First-principles data

SiN1.333 glass, titanium incorporated on the silicon site (TiSi), site-averaged by HSE06 (remark: this method missed its lab check in oxides; a learned potential made the glass; only 1 of 6 sites gave a value) → vertical transition level (-1 → -2) relative to the valence band maximum 5.14 eV, E_c − E_vert(-1→-2) -0.70 eV, vertical transition level (-2 → -1) relative to the valence band maximum 0.91 eV, E_c − E_vert(-2→-1) 3.19 eV
InGaZnO4 glass, rhenium incorporated on the indium site (ReIn), site-averaged by HSE06 (remark: this method missed its lab check; a learned potential made the glass; only 1 of 6 sites gave a value) → vertical transition level (-1 → 0) relative to the valence band maximum 1.95 eV, E_c − E_vert(-1→0) 0.75 eV
amorphous HfO2, interstitial Co, mean over sites by HSE06 (remark: this method missed its lab check; a learned potential made the glass; often inside a band) → vertical transition level (+2 → +3) relative to the valence band maximum -0.04 eV, E_c − E_vert(+2→+3) 5.70 eV
HfSiO4 glass, tin incorporated on the silicon site (SnSi), site-averaged by HSE06 (remark: this method missed its lab check; a learned potential made the glass) → vertical transition level (+1 → 0) relative to the valence band maximum 2.29 eV, E_c − E_vert(+1→0) 3.65 eV, vertical transition level (-1 → 0) relative to the valence band maximum 1.74 eV, E_c − E_vert(-1→0) 4.20 eV, vertical transition level (-1 → -2) relative to the valence band maximum 5.12 eV, E_c − E_vert(-1→-2) 0.82 eV
Al2O3 glass, magnesium incorporated on the aluminum site (MgAl), site-averaged by HSE06 (remark: this method missed its lab check; a learned potential made the glass; only 3 of 6 sites gave a value) → vertical transition level (0 → -1) relative to the valence band maximum 2.73 eV, E_c − E_vert(0→-1) 2.81 eV
Si2N2O glass, cadmium incorporated on the silicon site (CdSi), site-averaged by HSE06 (remark: this method missed its lab check in oxides; a learned potential made the glass; only 1 of 6 sites gave a value) → vertical transition level (0 → -1) relative to the valence band maximum 4.94 eV, E_c − E_vert(0→-1) 0.20 eV
Al2HfO5 glass, interstitial copper (Cu_i), site-averaged by HSE06 (remark: this method missed its lab check; a learned potential made the glass; only 2 of 6 sites gave a value) → vertical transition level (0 → +1) relative to the valence band maximum 2.88 eV, E_c − E_vert(0→+1) 2.93 eV, vertical transition level (0 → -1) relative to the valence band maximum 5.61 eV, E_c − E_vert(0→-1) 0.20 eV
SiO2 glass, rhenium incorporated on the silicon site (ReSi), site-averaged by HSE06 (remark: this method missed its lab check; a learned potential made the glass; HSE06 spreads holes too much in silica) → vertical transition level (0 → -1) relative to the valence band maximum 6.96 eV, E_c − E_vert(0→-1) 0.54 eV, vertical transition level (-1 → 0) relative to the valence band maximum 3.80 eV, E_c − E_vert(-1→0) 3.69 eV